Computed values

Neutral interstitial N in Th7Te12 (thorium telluride) (space group P-6) (simulation box of 38 atoms) was studied in r²SCAN, where its electronic density of states near the Fermi level (within about 0.4 eV) equals 0.274 states/eV per atom.

Within SG4, Zr3NbN3 (space group Cmcm) (remark: doubtful: it includes the strain energy of another functional's geometry) is found to have a ΔEf of -1.56 eV/atom.

Within PBEsol, Si at the P position in In4N2PAs (space group P-42m) (substitution level 1/4) is found to have an energy of substitution of 1.54 eV.

Nb at the Pt position in PtS (platinum sulfide) (space group P4_2/mmc) (substitution level 1/16) was studied in LAK (remark: doubtful: the moment doesn't fit the electron count, so bands are partly filled on this k-mesh), where its net magnetic moment of the simulation cell (spin only) equals 2.199 μ_B and its max. atomic spin moment ms equals 1.419 μ_B.